Q: What does r2SCAN+rVV10 give for one Al atom on free-standing pristine monolayer InSe (where it lands) (remark: the spin state depends on the k-mesh)?
A: The Hirshfeld moment of Al is 0.04 μB and the net spin moment is 1 μB.